Calculated properties

| Crystal | Space group | Method | Mean density of states in a window of roughly ±0.4 eV centred on E_F [states/eV per atom] |
|---|---|---|---|
| Cu3AsSe4 | Pc | PBEsol+D3(BJ) | 0.610 |
| hafnium nickel antimonide (Hf4NiSb) | P4/mcc | HSE | 0.667 |